1. CuBaSeF [P4/nmm], lattice parameters set to SrCuSeF values: DFT (LDA) electron effective mass m* 0.43 m_0